Calculated properties

formula	space group	method	result
CeHf$_7$O$_{16}$ (cerium hafnium oxide)	P$\bar{1}$, #2	r²SCAN	Ce RMS displacement per axis at 298 K 0.056 Å; Hf RMS displacement per axis at 298 K 0.054 Å; O RMS displacement per axis at 298 K 0.075 Å
Mn-Co-Al compound Mn$_2$CoAl	F$\bar{4}$3m, #216	r²SCAN	Mn RMS displacement per axis at 298 K 0.066 Å; Co RMS displacement per axis at 298 K 0.066 Å; Al RMS displacement per axis at 298 K 0.071 Å
SrGd2O4	Fd-3m	r²SCAN	Sr RMS displacement per axis at 298 K 0.083 Å; Gd RMS displacement per axis at 298 K 0.073 Å; O RMS displacement per axis at 298 K 0.086 Å
Ag$_3$SbS$_4$	I$\bar{4}$2m, #121	r²SCAN	Ag RMS displacement per axis at 298 K 0.220 Å; Sb RMS displacement per axis at 298 K 0.114 Å; S RMS displacement per axis at 298 K 0.157 Å
LiSrC$_3$O$_3$N$_3$	C2/c, #15	r²SCAN	Li RMS displacement per axis at 298 K 0.116 Å; Sr RMS displacement per axis at 298 K 0.095 Å; C RMS displacement per axis at 298 K 0.088 Å; O RMS displacement per axis at 298 K 0.107 Å; N RMS displacement per axis at 298 K 0.097 Å
AgRhSnS4	Imma	r²SCAN	Ag RMS displacement per axis at 298 K 0.118 Å; Rh RMS displacement per axis at 298 K 0.069 Å; Sn RMS displacement per axis at 298 K 0.086 Å; S RMS displacement per axis at 298 K 0.083 Å
Cs-Bi compound Cs$_3$Bi$_2$	C2/c, #15	r2SCAN+rVV10	Cs RMS displacement per axis at 298 K 0.195 Å; Bi RMS displacement per axis at 298 K 0.178 Å
δ-yttrium sulfide	-	r²SCAN	Y RMS displacement per axis at 298 K 0.088 Å; S RMS displacement per axis at 298 K 0.090 Å